initially bare Al(110), after adsorbing 17.8 Br per nm² (0.90 nm² cell) was studied in r2SCAN+rVV10 (remark: a rebuilt layer, which a real surface needn't reach; from a provisional projection), where its ⟨ICOHP⟩ of intact Al–Al back bonds, before modification, surface Al sites taking up 1 added Br equals -1.92 eV and its post-modification mean ICOHP of surviving Al-Al back bonds at surface Al bonded to 1 added Br equals -2.19 eV.
Within r2SCAN+rVV10, AlN(10-10), with one OH on each top Al and one H on each top N, after adsorbing 8.6 HF per nm² (simulation cell with a 0.93 nm² cross-section parallel to the surface) (remark: a rebuilt layer, which a real surface needn't reach; from a provisional projection; the starting surface has a lower form) is found to have a mean ICOHP of the intact N–Al back bonds before modification, for surface N bonded to 1 H of the added atoms of -5.67 eV and a post-modification mean ICOHP of surviving back bonds to Al at surface N bonded to 1 added H of -5.42 eV.
restructured a-Al$_{2}$O$_{3}$ with OH groups after adsorption of 7.2 HF molecules per nm² (simulation cell with a 1.11 nm² cross-section parallel to the surface) was studied in r2SCAN+rVV10 (remark: a rebuilt layer, which a real surface needn't reach; from a provisional projection; one patch of a glass that a learned potential made), where its mean ICOHP of the intact O–Al back bonds before modification, for surface O bonded to 1 H of the added atoms equals -5.38 eV and its post-modification mean ICOHP of surviving back bonds to Al at surface O bonded to 1 added H equals -5.46 eV.
initially bare NiAl(110), after adsorbing 17.3 Br per nm² (0.92 nm² cell) was studied in r2SCAN+rVV10 (remark: a rebuilt layer, which a real surface needn't reach; from a provisional projection), where its mean ICOHP of the intact Ni–Al back bonds before modification, for surface Ni bonded to 1 Br of the added atoms equals -1.53 eV and its post-modification mean ICOHP of surviving back bonds to Al at surface Ni bonded to 1 added Br equals -1.70 eV.
Within r2SCAN+rVV10, RuAl(110) + 16.0 H/nm² (adsorbed on the bare surface) (simulation cell with a 1.00 nm² cross-section parallel to the surface) (remark: from a provisional projection; r2SCAN+rVV10's magnetism here may be an artefact) is found to have a mean ICOHP of the intact Ru–Al back bonds before modification, for surface Ru bonded to 3 H of the added atoms of -1.94 eV and a post-modification mean ICOHP of surviving back bonds to Al at surface Ru bonded to 3 added H of -1.66 eV.